We ran HSE06 on r2SCAN geometries on an O atom (bonded to 1 In, 2 Ga and 1 Zn; 3.85 Å from the defect) at an O vacancy holding one H (charge +1; as H on metal; the missing O was bonded to 2 In, 1 Ga and 1 Zn; nearest metals In at 2.0 Å, Zn at 2.2 Å, In at 2.8 Å, Ga at 3.3 Å and Ga at 3.5 Å) in InGaZnO4 quenched into the amorphous state at 270 K ps⁻¹ (remark: such values missed their lab check; a learned potential made the glass; includes a lasting rearrangement of the glass) and found that its ¹⁷O QCC (C_Q) is 3.11 MHz.